Calculated properties

## wurtzite OZn [P63mc], N_i defect, charge 0, spin 1/2, about Cs symmetry, nucleus: Zn with 1 N at 1.94 Å and 3 O at 1.97 to 1.99 Å, 1.94 Å from the atom with the most spin
PBEsol on HSE06 geometries results
remark: the isotropic part lacks core polarization
isotropic hyperfine coupling constant of ⁶⁷Zn: -26.1 MHz
⁶⁷Zn dipolar hyperfine coupling T (A∥ = a_iso + 2T): -2.46 MHz